Relaxed structures from a DFT study of O3 adsorbed on Ru(0001) precovered with 4.9 C2H5 per nm²

They can include metastable forms and reference structures, such as a clean host or a free molecule. Learned potentials proposed many of the starting structures, and made any amorphous part.

A slab (C10H25O3Ru64), relaxed in rev-vdW-DF2 with the first 32 atoms held:
102
Lattice="10.8425 0 0 -5.4212 9.3898 0 0 0 22.5" pbc="T T F"
Ru 0 1.565 6
Ru 2.711 1.565 6
Ru 5.421 1.565 6
Ru 8.132 1.565 6
Ru -1.355 3.912 6
Ru 1.355 3.912 6
Ru 4.066 3.912 6
Ru 6.777 3.912 6
Ru -2.711 6.26 6
Ru 0 6.26 6
Ru 2.711 6.26 6
Ru 5.421 6.26 6
Ru -4.066 8.607 6
Ru -1.355 8.607 6
Ru 1.355 8.607 6
Ru 4.066 8.607 6
Ru 1.355 0.783 8.138
Ru 4.066 0.783 8.138
Ru 6.777 0.783 8.138
Ru 9.487 0.783 8.138
Ru 0 3.13 8.138
Ru 2.711 3.13 8.138
Ru 5.421 3.13 8.138
Ru 8.132 3.13 8.138
Ru -1.355 5.477 8.138
Ru 1.355 5.477 8.138
Ru 4.066 5.477 8.138
Ru 6.777 5.477 8.138
Ru -2.711 7.825 8.138
Ru 0 7.825 8.138
Ru 2.711 7.825 8.138
Ru 5.421 7.825 8.138
Ru -1.37 8.618 10.244
Ru 0.006 1.548 10.272
Ru 2.704 1.561 10.256
Ru 5.408 1.579 10.267
Ru 8.15 1.573 10.261
Ru -1.357 3.912 10.274
Ru 1.367 3.936 10.297
Ru 4.066 3.911 10.287
Ru 6.795 3.896 10.287
Ru 0.012 6.248 10.267
Ru -2.689 6.276 10.261
Ru 2.702 6.252 10.271
Ru 5.417 6.254 10.269
Ru -4.052 8.6 10.251
Ru 1.376 8.585 10.251
Ru 4.062 8.6 10.26
Ru 6.754 0.794 12.285
Ru 9.485 0.761 12.306
Ru 0.005 3.073 12.326
Ru -1.357 5.475 12.316
Ru 6.833 5.52 12.316
Ru -0.007 7.835 12.294
Ru 5.4 7.841 12.295
Ru 4.118 0.68 12.363
Ru 1.367 0.838 12.36
Ru 2.671 3.066 12.398
Ru 5.482 3.115 12.372
Ru 8.082 3.12 12.394
Ru 4.078 5.561 12.356
Ru -2.731 7.793 12.371
Ru 2.768 7.819 12.366
Ru 1.337 5.477 12.474
O 4.109 3.957 13.519
C 5.317 0.071 14.06
C 1.18 2.118 14.112
H 6.397 0.475 14.163
H 0.276 2.854 14.198
H 0.083 8.333 14.214
H 6.882 6.051 14.283
C -3.108 6.816 14.266
H 2.017 2.831 14.39
H -1.358 5.415 14.432
O 1.28 5.437 14.386
C 7.509 3.155 14.5
C 2.967 8.005 14.505
H 6.538 2.636 14.634
H 5.133 7.713 14.637
H 7.304 4.194 14.79
H 2.96 9.08 14.754
H -3.566 7.625 14.86
H 2.049 7.563 14.921
C -1.915 6.211 15
H 4.171 6.25 15.019
C 4.193 7.348 15.114
H 8.844 1.547 15.173
H 0.055 0.635 15.262
C 0.986 1.211 15.339
H 4.403 1.605 15.337
O 1.832 4.701 15.324
H -1.167 6.968 15.268
H 1.812 0.495 15.431
C 4.644 0.531 15.364
C 8.534 2.561 15.462
H -1.399 3.18 15.512
H -1.711 9.366 15.52
H -2.221 5.691 15.927
H 5.298 0.346 16.235
H 4.298 7.585 16.192
H 0.95 1.816 16.261
H 8.122 2.497 16.487

A slab (C10H25O3Ru64), relaxed in rev-vdW-DF2 with the first 32 atoms held:
102
Lattice="10.8425 0 0 -5.4212 9.3898 0 0 0 22.5" pbc="T T F"
Ru 0 1.565 6
Ru 2.711 1.565 6
Ru 5.421 1.565 6
Ru 8.132 1.565 6
Ru -1.355 3.912 6
Ru 1.355 3.912 6
Ru 4.066 3.912 6
Ru 6.777 3.912 6
Ru -2.711 6.26 6
Ru 0 6.26 6
Ru 2.711 6.26 6
Ru 5.421 6.26 6
Ru -4.066 8.607 6
Ru -1.355 8.607 6
Ru 1.355 8.607 6
Ru 4.066 8.607 6
Ru 1.355 0.783 8.138
Ru 4.066 0.783 8.138
Ru 6.777 0.783 8.138
Ru 9.487 0.783 8.138
Ru 0 3.13 8.138
Ru 2.711 3.13 8.138
Ru 5.421 3.13 8.138
Ru 8.132 3.13 8.138
Ru -1.355 5.477 8.138
Ru 1.355 5.477 8.138
Ru 4.066 5.477 8.138
Ru 6.777 5.477 8.138
Ru -2.711 7.825 8.138
Ru 0 7.825 8.138
Ru 2.711 7.825 8.138
Ru 5.421 7.825 8.138
Ru 0.021 6.251 10.243
Ru -4.06 8.608 10.235
Ru 2.703 1.548 10.274
Ru 0.006 1.551 10.28
Ru 5.409 1.563 10.269
Ru 8.146 1.565 10.263
Ru -1.354 3.9 10.266
Ru 1.365 3.936 10.288
Ru 4.07 3.92 10.261
Ru 6.805 3.894 10.261
Ru -2.701 6.279 10.26
Ru 2.71 6.25 10.26
Ru 5.426 6.267 10.285
Ru -1.384 8.617 10.265
Ru 1.373 8.6 10.268
Ru 4.064 8.596 10.271
Ru 6.728 0.842 12.313
Ru 0.013 3.092 12.327
Ru 5.468 3.128 12.324
Ru -1.353 5.494 12.282
Ru 6.815 5.471 12.329
Ru -0.001 7.82 12.279
Ru 5.463 7.823 12.317
Ru 4.132 0.744 12.413
Ru 9.48 0.733 12.351
Ru 1.367 0.853 12.387
Ru 2.67 3.086 12.38
Ru 8.089 3.174 12.368
Ru 1.361 5.488 12.439
Ru 4.089 5.61 12.352
Ru -2.637 7.793 12.387
Ru 2.796 7.861 12.374
O 4.11 4.009 13.481
C 1.188 2.197 14.108
C -1.496 7.011 14.069
H 6.349 1.037 14.228
H 0.297 2.957 14.188
H -1.324 5.867 14.161
H -0.419 7.359 14.219
H 9.151 0.429 14.302
C 5.223 0.766 14.307
H 2.043 2.911 14.342
C 7.387 3.921 14.28
H 7.09 5.031 14.305
C 3.365 8.723 14.279
O 1.381 5.577 14.363
H 6.44 3.426 14.564
H 5.352 7.808 14.622
H -0.149 9.129 14.694
H 2.397 8.809 14.801
C 4.343 7.88 15.096
H 4.546 2.707 15.165
H 3.965 6.853 15.219
H -1.487 4.171 15.264
O 1.942 4.835 15.293
H 1.697 0.525 15.438
H -0.015 0.969 15.448
C 1.003 1.374 15.395
C 4.697 1.657 15.443
C 8.378 3.698 15.432
H -3.248 6.99 15.386
C -2.214 7.364 15.381
H -2.253 8.453 15.51
H 8.561 2.619 15.558
H 3.725 1.274 15.785
H 4.517 8.307 16.102
H -1.684 6.935 16.25
H 5.381 1.624 16.311
H 1.168 2.013 16.28
H 7.969 4.081 16.384

A slab (C10H25O3Ru64), relaxed in rev-vdW-DF2 with the first 32 atoms held:
102
Lattice="10.8425 0 0 -5.4212 9.3898 0 0 0 22.5" pbc="T T F"
Ru 0 1.565 6
Ru 2.711 1.565 6
Ru 5.421 1.565 6
Ru 8.132 1.565 6
Ru -1.355 3.912 6
Ru 1.355 3.912 6
Ru 4.066 3.912 6
Ru 6.777 3.912 6
Ru -2.711 6.26 6
Ru 0 6.26 6
Ru 2.711 6.26 6
Ru 5.421 6.26 6
Ru -4.066 8.607 6
Ru -1.355 8.607 6
Ru 1.355 8.607 6
Ru 4.066 8.607 6
Ru 1.355 0.783 8.138
Ru 4.066 0.783 8.138
Ru 6.777 0.783 8.138
Ru 9.487 0.783 8.138
Ru 0 3.13 8.138
Ru 2.711 3.13 8.138
Ru 5.421 3.13 8.138
Ru 8.132 3.13 8.138
Ru -1.355 5.477 8.138
Ru 1.355 5.477 8.138
Ru 4.066 5.477 8.138
Ru 6.777 5.477 8.138
Ru -2.711 7.825 8.138
Ru 0 7.825 8.138
Ru 2.711 7.825 8.138
Ru 5.421 7.825 8.138
Ru 2.712 1.574 10.233
Ru -1.369 8.614 10.243
Ru 0.015 1.558 10.268
Ru 5.408 1.573 10.276
Ru 8.14 1.564 10.283
Ru -1.353 3.902 10.269
Ru 1.367 3.914 10.291
Ru 4.06 3.905 10.272
Ru 6.79 3.89 10.293
Ru 5.416 6.247 10.269
Ru -2.693 6.269 10.26
Ru 0.006 6.251 10.269
Ru 2.703 6.258 10.268
Ru -4.048 8.611 10.261
Ru 1.376 8.582 10.26
Ru 4.051 8.597 10.26
Ru 4.092 0.692 12.346
Ru 6.742 0.765 12.3
Ru 9.537 0.781 12.332
Ru 0.012 3.111 12.325
Ru -1.372 5.457 12.312
Ru 6.827 5.515 12.314
Ru -0.029 7.835 12.3
Ru 5.389 7.795 12.271
Ru 1.321 0.791 12.364
Ru 2.632 3.061 12.375
Ru 5.478 3.106 12.405
Ru 8.065 3.121 12.397
Ru 1.328 5.465 12.439
Ru 4.057 5.534 12.359
Ru -2.733 7.767 12.369
Ru 2.753 7.797 12.392
O 4.01 3.912 13.513
C 5.222 0.066 14.079
H 6.289 0.464 14.225
H 9.939 0.668 14.243
C 0.245 0.8 14.238
H -0.034 8.331 14.243
H 6.819 6.122 14.29
C -3.147 6.853 14.285
H 6.084 2.869 14.393
C 7.166 3.202 14.381
O 1.149 5.383 14.355
H -1.466 5.401 14.503
H 0.123 2.979 14.577
C 2.822 7.842 14.551
H 7.108 4.253 14.691
H 2.868 8.903 14.841
H -4.861 9.285 14.784
H 4.942 7.393 14.883
H 1.85 7.453 14.886
H -3.589 7.688 14.856
C 0.526 2.052 15.058
H 3.86 5.985 15.061
C -1.993 6.22 15.058
H 1.601 2.221 15.194
O 1.793 4.67 15.244
C 3.943 7.072 15.23
C 4.444 0.547 15.319
H 7.974 1.357 15.29
H 4.304 1.639 15.301
H -1.222 6.953 15.328
H 3.445 0.088 15.35
C 7.857 2.428 15.505
H 8.858 2.84 15.687
H -2.34 5.734 15.99
H 0.051 2.015 16.057
H 4.978 0.283 16.249
H 3.924 7.225 16.327
H 7.284 2.518 16.446

A slab (C10H25O3Ru64), relaxed in rev-vdW-DF2 with the first 32 atoms held:
102
Lattice="10.8425 0 0 -5.4212 9.3898 0 0 0 22.5" pbc="T T F"
Ru 0 1.565 6
Ru 2.711 1.565 6
Ru 5.421 1.565 6
Ru 8.132 1.565 6
Ru -1.355 3.912 6
Ru 1.355 3.912 6
Ru 4.066 3.912 6
Ru 6.777 3.912 6
Ru -2.711 6.26 6
Ru 0 6.26 6
Ru 2.711 6.26 6
Ru 5.421 6.26 6
Ru -4.066 8.607 6
Ru -1.355 8.607 6
Ru 1.355 8.607 6
Ru 4.066 8.607 6
Ru 1.355 0.783 8.138
Ru 4.066 0.783 8.138
Ru 6.777 0.783 8.138
Ru 9.487 0.783 8.138
Ru 0 3.13 8.138
Ru 2.711 3.13 8.138
Ru 5.421 3.13 8.138
Ru 8.132 3.13 8.138
Ru -1.355 5.477 8.138
Ru 1.355 5.477 8.138
Ru 4.066 5.477 8.138
Ru 6.777 5.477 8.138
Ru -2.711 7.825 8.138
Ru 0 7.825 8.138
Ru 2.711 7.825 8.138
Ru 5.421 7.825 8.138
Ru -1.354 3.925 10.241
Ru 1.359 3.893 10.241
Ru -0.013 6.256 10.248
Ru 4.074 8.618 10.216
Ru 0.028 1.538 10.265
Ru 5.438 1.548 10.26
Ru 8.128 1.544 10.265
Ru 2.701 1.563 10.262
Ru 4.064 3.913 10.257
Ru 6.786 3.898 10.268
Ru -2.694 6.252 10.259
Ru 2.734 6.274 10.276
Ru 5.416 6.276 10.282
Ru -4.074 8.606 10.289
Ru -1.35 8.594 10.312
Ru 1.379 8.598 10.29
Ru 9.476 0.745 12.336
Ru 4.064 0.791 12.31
Ru -0.006 3.141 12.294
Ru 2.801 3.132 12.333
Ru 5.396 3.13 12.307
Ru 8.158 3.122 12.303
Ru 4.087 5.45 12.309
Ru 6.767 5.444 12.299
Ru 1.373 5.464 12.291
Ru -2.733 7.776 12.346
Ru 0.024 7.783 12.34
Ru 6.761 0.806 12.387
Ru -1.35 5.397 12.361
Ru 1.373 0.816 12.499
Ru 2.668 7.727 12.513
Ru 5.476 7.747 12.499
O 4.076 8.103 14.005
C 3.907 2.563 14.085
C -1.275 4.048 14.072
H 1.166 5.748 14.097
C 1.461 6.891 14.12
O 9.523 0.175 14.226
O 1.415 0.907 14.238
H 5.01 2.883 14.2
H -0.46 3.228 14.18
H 8.615 3.421 14.204
H 3.946 1.44 14.263
C -4.112 7.422 14.255
H 0.426 7.393 14.256
H -2.962 7.608 14.253
H 6.787 5.191 14.462
C 6.632 0.769 14.555
H 1.875 9.309 14.725
H 5.609 0.443 14.804
H -4.449 8.296 14.834
C 6.475 6.122 15.006
H 5.401 6.016 15.219
H 6.664 2.869 15.295
C 3.23 3.141 15.339
H 3.231 4.239 15.305
H 2.193 2.785 15.402
C -1.143 4.823 15.4
H -1.643 5.8 15.37
C 7.086 1.873 15.505
H 8.184 1.954 15.496
H 3.033 6.356 15.52
C 2.099 6.934 15.518
H -0.081 4.997 15.621
H 2.347 7.955 15.831
H 7.026 6.084 15.964
H -1.563 4.244 16.24
H 3.761 2.821 16.253
H 1.419 6.502 16.271
H 6.796 1.618 16.542

A slab (C10H25O3Ru64), relaxed in rev-vdW-DF2 with the first 32 atoms held:
102
Lattice="10.8425 0 0 -5.4212 9.3898 0 0 0 27.5" pbc="T T F"
Ru 0 1.565 6
Ru 2.711 1.565 6
Ru 5.421 1.565 6
Ru 8.132 1.565 6
Ru -1.355 3.912 6
Ru 1.355 3.912 6
Ru 4.066 3.912 6
Ru 6.777 3.912 6
Ru -2.711 6.26 6
Ru 0 6.26 6
Ru 2.711 6.26 6
Ru 5.421 6.26 6
Ru -4.066 8.607 6
Ru -1.355 8.607 6
Ru 1.355 8.607 6
Ru 4.066 8.607 6
Ru 1.355 0.783 8.138
Ru 4.066 0.783 8.138
Ru 6.777 0.783 8.138
Ru 9.487 0.783 8.138
Ru 0 3.13 8.138
Ru 2.711 3.13 8.138
Ru 5.421 3.13 8.138
Ru 8.132 3.13 8.138
Ru -1.355 5.477 8.138
Ru 1.355 5.477 8.138
Ru 4.066 5.477 8.138
Ru 6.777 5.477 8.138
Ru -2.711 7.825 8.138
Ru 0 7.825 8.138
Ru 2.711 7.825 8.138
Ru 5.421 7.825 8.138
Ru 1.38 3.908 10.249
Ru 6.793 3.898 10.247
Ru -0.013 1.559 10.258
Ru 2.737 1.568 10.263
Ru 5.421 1.561 10.28
Ru 8.138 1.574 10.268
Ru -1.359 3.913 10.279
Ru 4.059 3.927 10.252
Ru 0.005 6.244 10.27
Ru -2.69 6.263 10.271
Ru 2.707 6.252 10.255
Ru 5.411 6.267 10.272
Ru -4.046 8.581 10.278
Ru -1.36 8.612 10.254
Ru 1.37 8.614 10.273
Ru 4.078 8.594 10.315
Ru 1.367 0.811 12.295
Ru 4.071 0.776 12.318
Ru 6.755 0.79 12.335
Ru 5.375 3.112 12.323
Ru 0.024 3.194 12.311
Ru 6.773 5.444 12.303
Ru -1.362 5.459 12.327
Ru -0.012 7.802 12.329
Ru 2.718 7.787 12.347
Ru 9.454 0.8 12.353
Ru 2.657 3.076 12.373
Ru 8.163 3.073 12.392
Ru 4.136 5.444 12.38
Ru 1.344 5.551 12.372
Ru -2.739 7.823 12.39
Ru 5.452 7.835 12.356
C 1.543 2.341 14.098
C 5.308 4.822 14.085
H 6.445 5.067 14.148
C 1.248 6.875 14.093
H 9.403 1.17 14.249
H 1.102 1.27 14.152
C 8.596 2.01 14.247
H 0.415 7.685 14.202
H 0.611 2.959 14.322
H 5.331 3.682 14.256
H 2.193 7.495 14.306
H 6.727 0.763 14.44
H 6.239 7.724 14.446
C -3.484 7.891 14.407
H -3.363 8.929 14.753
H 9.123 2.767 14.853
C 7.406 1.448 15.025
H -2.769 5.914 15.108
H 3.222 1.636 15.285
H 0.019 5.526 15.288
C 1.018 5.983 15.328
H 6.757 2.254 15.396
C 2.434 2.403 15.352
H 1.743 5.164 15.381
C 4.777 5.416 15.402
H 4.858 6.512 15.392
C -2.794 6.97 15.418
H 2.931 3.374 15.452
H 3.721 5.17 15.56
H -1.75 7.289 15.556
H 7.733 0.837 15.886
H 1.842 2.237 16.267
H 5.346 5.04 16.27
H 1.095 6.558 16.268
H -3.286 7.024 16.406
O -0.216 3.199 17.701
O 0.176 3.551 18.902
O 1.235 4.295 18.977

A slab (C10H25O3Ru64), relaxed in rev-vdW-DF2 with the first 32 atoms held:
102
Lattice="10.8425 0 0 -5.4212 9.3898 0 0 0 27.5" pbc="T T F"
Ru 0 1.565 6
Ru 2.711 1.565 6
Ru 5.421 1.565 6
Ru 8.132 1.565 6
Ru -1.355 3.912 6
Ru 1.355 3.912 6
Ru 4.066 3.912 6
Ru 6.777 3.912 6
Ru -2.711 6.26 6
Ru 0 6.26 6
Ru 2.711 6.26 6
Ru 5.421 6.26 6
Ru -4.066 8.607 6
Ru -1.355 8.607 6
Ru 1.355 8.607 6
Ru 4.066 8.607 6
Ru 1.355 0.783 8.138
Ru 4.066 0.783 8.138
Ru 6.777 0.783 8.138
Ru 9.487 0.783 8.138
Ru 0 3.13 8.138
Ru 2.711 3.13 8.138
Ru 5.421 3.13 8.138
Ru 8.132 3.13 8.138
Ru -1.355 5.477 8.138
Ru 1.355 5.477 8.138
Ru 4.066 5.477 8.138
Ru 6.777 5.477 8.138
Ru -2.711 7.825 8.138
Ru 0 7.825 8.138
Ru 2.711 7.825 8.138
Ru 5.421 7.825 8.138
Ru 1.38 3.909 10.249
Ru 6.792 3.897 10.248
Ru -0.013 1.558 10.257
Ru 2.738 1.568 10.264
Ru 5.42 1.56 10.278
Ru 8.138 1.573 10.267
Ru -1.358 3.913 10.278
Ru 4.058 3.926 10.253
Ru 0.005 6.243 10.269
Ru -2.691 6.263 10.271
Ru 2.707 6.252 10.253
Ru 5.41 6.266 10.273
Ru -4.046 8.58 10.278
Ru -1.359 8.612 10.252
Ru 1.37 8.614 10.272
Ru 4.078 8.594 10.318
Ru 1.369 0.811 12.292
Ru 4.07 0.772 12.318
Ru 6.755 0.79 12.333
Ru 5.374 3.114 12.326
Ru 0.021 3.195 12.308
Ru 6.773 5.439 12.302
Ru -1.363 5.458 12.326
Ru -0.013 7.803 12.328
Ru 2.719 7.786 12.345
Ru 9.454 0.8 12.352
Ru 2.654 3.079 12.373
Ru 8.163 3.072 12.392
Ru 4.133 5.44 12.379
Ru 1.341 5.551 12.373
Ru -2.742 7.824 12.392
Ru 5.458 7.831 12.364
H 1.108 1.277 14.139
C 1.56 2.343 14.106
C 5.299 4.793 14.075
C 1.237 6.882 14.089
H 9.4 1.172 14.25
C 8.581 2 14.244
H 5.334 3.646 14.233
H 6.429 5.054 14.154
H 0.413 7.706 14.189
H 0.631 2.964 14.33
H 2.188 7.492 14.304
H 6.716 0.744 14.425
H 6.137 7.693 14.39
C -3.58 7.885 14.372
H -3.496 8.921 14.732
H 9.095 2.771 14.845
C 7.394 1.426 15.015
H -2.834 5.923 15.087
H 3.284 1.68 15.255
H -0.039 5.598 15.291
C 0.977 6.015 15.336
H 6.739 2.224 15.394
C 2.439 2.379 15.369
H 1.678 5.175 15.405
C 4.726 5.353 15.388
H 4.834 6.447 15.417
C -2.905 6.974 15.405
H 3.66 5.133 15.493
H 2.859 3.372 15.558
H -1.876 7.326 15.577
H 7.718 0.803 15.869
H 1.868 2.089 16.267
H 5.232 4.933 16.274
H 1.073 6.603 16.265
H -3.432 7.004 16.375
O 2.631 4.967 18.298
O 4.632 4.24 18.935
O 3.45 4.662 19.27

A slab (C10H25O3Ru64), relaxed in rev-vdW-DF2 with the first 32 atoms held:
102
Lattice="10.8425 0 0 -5.4212 9.3898 0 0 0 25" pbc="T T F"
Ru 0 1.565 6
Ru 2.711 1.565 6
Ru 5.421 1.565 6
Ru 8.132 1.565 6
Ru -1.355 3.912 6
Ru 1.355 3.912 6
Ru 4.066 3.912 6
Ru 6.777 3.912 6
Ru -2.711 6.26 6
Ru 0 6.26 6
Ru 2.711 6.26 6
Ru 5.421 6.26 6
Ru -4.066 8.607 6
Ru -1.355 8.607 6
Ru 1.355 8.607 6
Ru 4.066 8.607 6
Ru 1.355 0.783 8.138
Ru 4.066 0.783 8.138
Ru 6.777 0.783 8.138
Ru 9.487 0.783 8.138
Ru 0 3.13 8.138
Ru 2.711 3.13 8.138
Ru 5.421 3.13 8.138
Ru 8.132 3.13 8.138
Ru -1.355 5.477 8.138
Ru 1.355 5.477 8.138
Ru 4.066 5.477 8.138
Ru 6.777 5.477 8.138
Ru -2.711 7.825 8.138
Ru 0 7.825 8.138
Ru 2.711 7.825 8.138
Ru 5.421 7.825 8.138
Ru -1.37 8.618 10.244
Ru 0.006 1.548 10.272
Ru 2.704 1.561 10.255
Ru 5.408 1.578 10.267
Ru 8.15 1.573 10.261
Ru -1.357 3.912 10.274
Ru 1.367 3.936 10.297
Ru 4.066 3.911 10.287
Ru 6.795 3.896 10.287
Ru 0.012 6.248 10.267
Ru -2.689 6.276 10.261
Ru 2.702 6.252 10.272
Ru 5.417 6.254 10.269
Ru -4.052 8.6 10.25
Ru 1.376 8.585 10.251
Ru 4.062 8.6 10.26
Ru 6.754 0.793 12.285
Ru 9.485 0.76 12.306
Ru 0.004 3.072 12.325
Ru -1.357 5.475 12.316
Ru 6.833 5.52 12.317
Ru -0.007 7.835 12.294
Ru 5.4 7.841 12.294
Ru 4.118 0.68 12.363
Ru 1.366 0.837 12.36
Ru 2.671 3.065 12.398
Ru 5.482 3.114 12.372
Ru 8.082 3.119 12.393
Ru 4.077 5.561 12.356
Ru -2.732 7.792 12.372
Ru 2.768 7.818 12.368
Ru 1.337 5.476 12.474
O 4.109 3.957 13.519
C 5.316 0.072 14.061
C 1.177 2.116 14.113
H 6.395 0.477 14.163
H 0.275 2.855 14.198
H 0.082 8.335 14.215
H 6.88 6.055 14.285
C -3.108 6.817 14.268
H 2.016 2.828 14.39
H -1.364 5.412 14.433
O 1.284 5.432 14.387
C 7.499 3.158 14.497
C 2.959 7.997 14.508
H 6.523 2.647 14.628
H 5.125 7.71 14.654
H 7.303 4.198 14.787
H 2.948 9.072 14.758
H -3.565 7.629 14.861
H 2.039 7.553 14.919
C -1.916 6.211 15.001
H 4.163 6.244 15.028
C 4.182 7.343 15.125
H 8.816 1.535 15.174
H 0.047 0.641 15.266
C 0.981 1.213 15.342
H 4.401 1.606 15.337
O 1.834 4.693 15.323
H -1.164 6.966 15.265
H 1.804 0.494 15.435
C 4.642 0.532 15.364
C 8.516 2.554 15.462
H -1.412 3.163 15.513
H -1.714 9.368 15.519
H -2.221 5.693 15.93
H 5.294 0.346 16.235
H 4.278 7.578 16.204
H 0.949 1.821 16.263
H 8.1 2.495 16.486

A slab (C10H25O3Ru64), relaxed in rev-vdW-DF2 with the first 32 atoms held:
102
Lattice="10.8425 0 0 -5.4212 9.3898 0 0 0 25" pbc="T T F"
Ru 0 1.565 6
Ru 2.711 1.565 6
Ru 5.421 1.565 6
Ru 8.132 1.565 6
Ru -1.355 3.912 6
Ru 1.355 3.912 6
Ru 4.066 3.912 6
Ru 6.777 3.912 6
Ru -2.711 6.26 6
Ru 0 6.26 6
Ru 2.711 6.26 6
Ru 5.421 6.26 6
Ru -4.066 8.607 6
Ru -1.355 8.607 6
Ru 1.355 8.607 6
Ru 4.066 8.607 6
Ru 1.355 0.783 8.138
Ru 4.066 0.783 8.138
Ru 6.777 0.783 8.138
Ru 9.487 0.783 8.138
Ru 0 3.13 8.138
Ru 2.711 3.13 8.138
Ru 5.421 3.13 8.138
Ru 8.132 3.13 8.138
Ru -1.355 5.477 8.138
Ru 1.355 5.477 8.138
Ru 4.066 5.477 8.138
Ru 6.777 5.477 8.138
Ru -2.711 7.825 8.138
Ru 0 7.825 8.138
Ru 2.711 7.825 8.138
Ru 5.421 7.825 8.138
Ru 0.021 6.251 10.243
Ru -4.06 8.608 10.235
Ru 2.703 1.547 10.274
Ru 0.006 1.55 10.28
Ru 5.409 1.563 10.269
Ru 8.146 1.565 10.263
Ru -1.354 3.9 10.266
Ru 1.365 3.936 10.288
Ru 4.07 3.92 10.261
Ru 6.806 3.894 10.261
Ru -2.701 6.279 10.259
Ru 2.71 6.25 10.259
Ru 5.426 6.267 10.285
Ru -1.385 8.617 10.265
Ru 1.372 8.6 10.268
Ru 4.064 8.596 10.272
Ru 6.728 0.842 12.313
Ru 0.013 3.092 12.327
Ru 5.468 3.128 12.323
Ru -1.353 5.494 12.282
Ru 6.815 5.471 12.329
Ru -0.001 7.82 12.279
Ru 5.463 7.823 12.317
Ru 4.132 0.744 12.413
Ru 9.48 0.733 12.351
Ru 1.367 0.853 12.388
Ru 2.67 3.086 12.38
Ru 8.089 3.173 12.368
Ru 1.361 5.488 12.438
Ru 4.088 5.61 12.352
Ru -2.637 7.793 12.386
Ru 2.796 7.861 12.374
O 4.11 4.009 13.481
C 1.188 2.195 14.108
C -1.496 7.01 14.069
H 6.347 1.036 14.228
H 0.298 2.957 14.187
H -1.325 5.865 14.161
H -0.42 7.357 14.219
H 9.151 0.431 14.302
C 5.221 0.765 14.308
H 2.044 2.909 14.341
C 7.384 3.921 14.279
H 7.089 5.032 14.304
C 3.364 8.726 14.279
O 1.377 5.574 14.362
H 6.438 3.426 14.563
H 5.349 7.809 14.627
H -0.151 9.128 14.694
H 2.395 8.813 14.8
C 4.34 7.882 15.098
H 4.543 2.706 15.165
H 3.961 6.855 15.221
H -1.489 4.169 15.263
O 1.941 4.833 15.291
H 1.694 0.525 15.441
H -0.017 0.972 15.45
C 1.002 1.375 15.396
C 4.694 1.656 15.443
C 8.375 3.697 15.431
H -3.25 6.988 15.384
C -2.216 7.362 15.381
H -2.254 8.451 15.511
H 8.557 2.618 15.558
H 3.723 1.274 15.785
H 4.511 8.309 16.105
H -1.687 6.932 16.25
H 5.378 1.624 16.311
H 1.168 2.015 16.28
H 7.967 4.081 16.383

A slab (C10H25O3Ru64), relaxed in rev-vdW-DF2 with the first 32 atoms held:
102
Lattice="10.8425 0 0 -5.4212 9.3898 0 0 0 25" pbc="T T F"
Ru 0 1.565 6
Ru 2.711 1.565 6
Ru 5.421 1.565 6
Ru 8.132 1.565 6
Ru -1.355 3.912 6
Ru 1.355 3.912 6
Ru 4.066 3.912 6
Ru 6.777 3.912 6
Ru -2.711 6.26 6
Ru 0 6.26 6
Ru 2.711 6.26 6
Ru 5.421 6.26 6
Ru -4.066 8.607 6
Ru -1.355 8.607 6
Ru 1.355 8.607 6
Ru 4.066 8.607 6
Ru 1.355 0.783 8.138
Ru 4.066 0.783 8.138
Ru 6.777 0.783 8.138
Ru 9.487 0.783 8.138
Ru 0 3.13 8.138
Ru 2.711 3.13 8.138
Ru 5.421 3.13 8.138
Ru 8.132 3.13 8.138
Ru -1.355 5.477 8.138
Ru 1.355 5.477 8.138
Ru 4.066 5.477 8.138
Ru 6.777 5.477 8.138
Ru -2.711 7.825 8.138
Ru 0 7.825 8.138
Ru 2.711 7.825 8.138
Ru 5.421 7.825 8.138
Ru 2.717 1.577 10.246
Ru -1.368 8.614 10.248
Ru 0.01 1.562 10.26
Ru 5.412 1.573 10.271
Ru 8.135 1.569 10.276
Ru -1.36 3.896 10.267
Ru 1.375 3.899 10.263
Ru 4.066 3.899 10.28
Ru 6.794 3.893 10.29
Ru -2.7 6.275 10.259
Ru 0.006 6.259 10.263
Ru 2.714 6.261 10.276
Ru 5.417 6.253 10.277
Ru -4.04 8.614 10.262
Ru 1.38 8.588 10.264
Ru 4.049 8.592 10.252
Ru 6.744 0.776 12.305
Ru 9.505 0.78 12.309
Ru 0.038 3.119 12.331
Ru -1.363 5.465 12.302
Ru 6.827 5.51 12.321
Ru -0.019 7.831 12.3
Ru 5.405 7.835 12.294
Ru 1.304 0.73 12.358
Ru 4.098 0.692 12.352
Ru 2.603 3.082 12.438
Ru 5.476 3.102 12.385
Ru 8.073 3.104 12.393
Ru 1.323 5.476 12.36
Ru 4.067 5.525 12.359
Ru -2.713 7.754 12.378
Ru 2.735 7.751 12.409
O 4.092 3.912 13.535
O 1.213 3.35 14.045
C 0.117 0.132 14.059
C 5.292 0.103 14.067
H 9.877 0.557 14.15
H 6.385 0.472 14.181
O 1.22 4.837 14.224
H 0.011 8.372 14.248
H 5.342 8.395 14.189
H 6.906 5.992 14.278
C -3.076 6.753 14.262
H -1.312 5.36 14.426
C 7.419 3.121 14.476
H 6.365 2.78 14.592
C 2.675 7.585 14.582
H 7.389 4.177 14.766
H 1.638 7.298 14.819
H -3.532 7.555 14.865
H 2.802 8.637 14.893
C -1.883 6.144 14.994
H 3.376 5.616 15.208
H 4.671 6.832 15.18
C 4.598 0.625 15.338
H 8.255 1.276 15.332
H 4.364 1.697 15.266
H -1.146 6.909 15.274
C 0.72 0.567 15.404
H 0.875 1.654 15.426
H -1.494 2.677 15.402
C 3.6 6.676 15.388
H 3.652 0.09 15.493
C 8.295 2.366 15.476
H 1.694 0.086 15.565
H -2.187 5.613 15.916
H 0.059 0.283 16.242
H 5.231 0.464 16.229
H 7.957 2.57 16.51
H 3.456 6.859 16.47
